1. the second transition state in the aqueous cleavage of the Si-O bond of Si(OH)2-O in the ring Si(OH)2O(Si(OH)2O) (a cluster model of strained SiO2) by HF with H3O⁺, 3 further explicit waters, etchant at 1 mol/L, its parts already together, associative path; at this point: Si-O breaks and 3 H transfers: ωB97M-V/SMD//B3LYP-D4 (remark: a structure keeps a stray imaginary mode) Si-O Wiberg bond order (bond to the leaving group) 0.33, intrinsic atomic orbital charge on the central Si 1.96 e, intrinsic atomic orbital charge on the leaving O -0.94 e
2. first transition state in the aqueous cleavage of the Si-O bond of Si(OSiH3)2(OH)-OSiH3 (a cluster model of SiO2) by HO2⁻ (keeping its O-O bond), 3 further explicit waters, etchant at 1 mol/L, associative path; at this point: Si-O forms: ωB97M-V/SMD//B3LYP-D4 Si-O Wiberg bond order (bond to the leaving group) 0.71, intrinsic atomic orbital charge on the central Si 1.89 e, intrinsic atomic orbital charge on the leaving O -1.01 e, Si-O Wiberg bond order (forming bond) 0.15
3. third intermediate in the aqueous cleavage of the Si-O bond of SiF3-OSiH3 (a cluster model of SiO2) by F⁻ with NH4⁺, 3 further explicit waters, etchant at 1 mol/L, its parts already together, associative path; at this point: adduct: ωB97M-V/SMD//B3LYP-D4 Si-O Wiberg bond order (bond to the leaving group) 0.35, intrinsic atomic orbital charge on the central Si 1.97 e, intrinsic atomic orbital charge on the leaving O -0.84 e
4. fourth transition state in the aqueous cleavage of the Si-O bond of SiF3-OSO2OH (a cluster model of SiO2 in sulfuric acid) by F⁻, 3 further explicit waters, etchant at 1 mol/L, associative path; at this point: Si-O breaks: ωB97M-V/SMD//B3LYP-D4 Si-O Wiberg bond order (bond to the leaving group) 0.26, intrinsic atomic orbital charge on the central Si 1.99 e, intrinsic atomic orbital charge on the leaving O -0.95 e
5. the second transition state in the aqueous cleavage of the Si-O bond of Si(OH)F2-OSiH3 (a cluster model of SiO2) by HF2⁻, 3 further explicit waters, etchant at 1 mol/L, associative path; at this point: Si-F forms and H transfer: ωB97M-V/SMD//B3LYP-D4 Si-O Wiberg bond order (bond to the leaving group) 0.62, intrinsic atomic orbital charge on the central Si 1.96 e, intrinsic atomic orbital charge on the leaving O -1.04 e, Si-F Wiberg bond order (forming bond) 0.19
6. second intermediate in the aqueous cleavage of the Si-O bond of SiF2-O in the ring SiF2O(SiH2O) (a cluster model of strained SiO2) by HF2⁻, 3 further explicit waters, etchant at 1 mol/L, associative path; at this point: adduct: ωB97M-V/SMD//B3LYP-D4 Si-O Wiberg bond order (bond to the leaving group) 0.37, intrinsic atomic orbital charge on the central Si 1.96 e, intrinsic atomic orbital charge on the leaving O -0.97 e
7. the first intermediate in the aqueous cleavage of the Si-O bond of Si(OH)2F-OSiH3 (a cluster model of SiO2) by HF with H3PO4, 3 further explicit waters, etchant at 1 mol/L, its parts already together, associative path; at this point: adduct: ωB97M-V/SMD//B3LYP-D4 Si-O Wiberg bond order (bond to the leaving group) 0.70, intrinsic atomic orbital charge on the central Si 1.95 e, intrinsic atomic orbital charge on the leaving O -1.02 e
8. first transition state in the aqueous cleavage of the Si-O bond of SiH(OSiH3)2-OSiH3 (a cluster model of hydrogen silsesquioxane) by water, 3 further explicit waters, in pure water, associative path; at this point: Si-O forms: ωB97M-V/SMD//B3LYP-D4 Si-O Wiberg bond order (bond to the leaving group) 0.68, intrinsic atomic orbital charge on the central Si 1.63 e, intrinsic atomic orbital charge on the leaving O -1.00 e, Si-O Wiberg bond order (forming bond) 0.24
9. second transition state in the aqueous cleavage of the Si-O bond of Si(NH2)2(OH)-OSiH3 (a cluster model of silicon oxynitride) by water (helped by H3PO4), 3 further explicit waters, etchant at 1 mol/L, associative path; at this point: H transfer: ωB97M-V/SMD//B3LYP-D4 Si-O Wiberg bond order (bond to the leaving group) 0.69, intrinsic atomic orbital charge on the central Si 1.82 e, intrinsic atomic orbital charge on the leaving O -1.02 e
10. second transition state in the aqueous cleavage of the Si-O bond of SiF3-OSi(NH2)3 (a cluster model of silicon oxynitride) by OH⁻, 3 further explicit waters, etchant at 1 mol/L, associative path; at this point: 2 H transfers: ωB97M-V/SMD//B3LYP-D4 Si-O Wiberg bond order (bond to the leaving group) 0.71, intrinsic atomic orbital charge on the central Si 2.02 e, intrinsic atomic orbital charge on the leaving O -1.03 e
11. intermediate in the aqueous cleavage of the Si-O bond of Si(OH)F2-OSiH3 (a cluster model of SiO2) by acetic acid, 3 further explicit waters, etchant at 1 mol/L, associative path; at this point: adduct: ωB97M-V/SMD//B3LYP-D4 Si-O Wiberg bond order (bond to the leaving group) 0.66, intrinsic atomic orbital charge on the central Si 1.96 e, intrinsic atomic orbital charge on the leaving O -1.01 e
12. first saddle point along the Si–O bond-breaking path for Si(OSiH3)2F-OSiH3 (SiO2 cluster model) + H2O in the aqueous phase, 3 further explicit waters, in pure water, associative path; at this point: Si-O forms: ωB97M-V/SMD//B3LYP-D4 Si-O Wiberg bond order (bond to the leaving group) 0.71, intrinsic atomic orbital charge on the central Si 1.95 e, intrinsic atomic orbital charge on the leaving O -1.00 e, Si-O Wiberg bond order (forming bond) 0.19
13. second transition state in the aqueous cleavage of the Si-O bond of SiH(OSiH3)2-OSiH3 (a cluster model of hydrogen silsesquioxane) by acid hydrolysis with H3O⁺, 3 further explicit waters, etchant at 1 mol/L, associative path; at this point: Si-O breaks and H transfer: ωB97M-V/SMD//B3LYP-D4 Si-O Wiberg bond order (bond to the leaving group) 0.28, intrinsic atomic orbital charge on the central Si 1.64 e, intrinsic atomic orbital charge on the leaving O -0.85 e
14. first transition state in the aqueous cleavage of the Si-O bond of Si(OH)3-OH by H2PO4⁻, 3 further explicit waters, etchant at 1 mol/L, associative path; at this point: Si-O forms and H transfer: ωB97M-V/SMD//B3LYP-D4 Si-O Wiberg bond order (bond to the leaving group) 0.56, intrinsic atomic orbital charge on the central Si 1.88 e, intrinsic atomic orbital charge on the leaving O -0.79 e, Si-O Wiberg bond order (forming bond) 0.43
15. the intermediate in the aqueous cleavage of the Si-O bond of Si(OSiH3)(OH)2-OSiH3 (a cluster model of SiO2) by H2F3⁻, 3 further explicit waters, etchant at 1 mol/L, associative path; at this point: adduct: ωB97M-V/SMD//B3LYP-D4 Si-O Wiberg bond order (bond to the leaving group) 0.53, intrinsic atomic orbital charge on the central Si 1.90 e, intrinsic atomic orbital charge on the leaving O -1.01 e, Si-F Wiberg bond order (new bond) 0.47
16. the second intermediate in the aqueous cleavage of the Si-O bond of Si(OSi(OH)3)F2-OSi(OH)3 (a cluster model of SiO2) by HF, 3 further explicit waters, etchant at 1 mol/L, associative path; at this point: adduct: ωB97M-V/SMD//B3LYP-D4 Si-O Wiberg bond order (bond to the leaving group) 0.40, intrinsic atomic orbital charge on the central Si 2.05 e, intrinsic atomic orbital charge on the leaving O -0.87 e